DFT results

According to scalar-relativistic PBE0, an isolated pair of neutral Ti and Y atoms (lowest electronic state found, relative to the separate atoms) (remark: not checked against measurements) has a V(r = 0.6 Å) of 852.3 eV, a V(r = 0.7 Å) of 514.9 eV, a V(r = 0.8 Å) of 314.5 eV, a V(r = 0.9 Å) of 193.3 eV, a V(r = 1 Å) of 123.0 eV and a V(r = 1.1 Å) of 78.33 eV.
At the scalar-relativistic Hartree-Fock level, the H + Os system (two neutral atoms in free space) (lowest electronic state found, relative to the separate atoms) (remark: not checked against measurements) shows a V(r = 0.07 Å) of 8261.9 eV, a V(r = 0.1 Å) of 4704.6 eV, a V(r = 0.125 Å) of 3220.1 eV, a V(r = 0.15 Å) of 2304.5 eV, a V(r = 0.2 Å) of 1280.2 eV and a V(r = 0.25 Å) of 778.2 eV.
At the scalar-relativistic MP2 level, the Tl + Pb system (two neutral atoms in free space) (lowest electronic state found, relative to the separate atoms) (remark: not checked against measurements; lacks spin-orbit coupling, which matters here) shows a V(r = 1.2 Å) of 179.6 eV, a V(r = 1.3 Å) of 117.1 eV, a V(r = 1.4 Å) of 75.80 eV, a V(r = 1.5 Å) of 49.07 eV, a V(r = 1.6 Å) of 31.65 eV and a V(r = 1.8 Å) of 12.71 eV.
At the scalar-relativistic MP2 level, the Li + Hg system (two neutral atoms in free space) (lowest electronic state found, relative to the separate atoms) (remark: not checked against measurements) shows a V(r = 2.2 Å) of 0.523 eV, a V(r = 2.4 Å) of 0.206 eV and a V(r = 2.6 Å) of 0.055 eV.
According to scalar-relativistic CCSD(T), the isolated neutral Pt–Pt diatomic system (lowest electronic state found, relative to the separate atoms) (remark: not checked against measurements; lacks spin-orbit coupling, which matters here) has a V(r = 1.2 Å) of 127.9 eV, a V(r = 1.3 Å) of 81.14 eV, a V(r = 1.4 Å) of 49.95 eV, a V(r = 1.5 Å) of 30.06 eV, a V(r = 1.6 Å) of 17.39 eV and a V(r = 1.8 Å) of 4.062 eV.
At the scalar-relativistic LDA level, the K + Zn system (two neutral atoms in free space) (lowest electronic state found, relative to the separate atoms) (remark: not checked against measurements) shows a V(r = 0.5 Å) of 1081.6 eV, a V(r = 0.6 Å) of 574.3 eV, a V(r = 0.7 Å) of 324.3 eV, a V(r = 0.8 Å) of 197.1 eV, a V(r = 0.9 Å) of 126.5 eV and a V(r = 1 Å) of 83.47 eV.
According to scalar-relativistic ωB97M-V, the B + Bi system (two neutral atoms in free space) (lowest electronic state found, relative to the separate atoms) (remark: not checked against measurements) has a V(r = 0.2 Å) of 6617.4 eV, a V(r = 0.25 Å) of 4133.3 eV, a V(r = 0.3 Å) of 2729.4 eV, a V(r = 0.35 Å) of 1860.4 eV, a V(r = 0.4 Å) of 1311.6 eV and a V(r = 0.45 Å) of 954.0 eV.
According to scalar-relativistic MP2, an isolated pair of neutral Na and Cu atoms (lowest electronic state found, relative to the separate atoms) (remark: not checked against measurements) has a V(r = 1.8 Å) of 0.457 eV, a V(r = 2 Å) of -0.669 eV and a V(r = 2.2 Å) of -1.210 eV.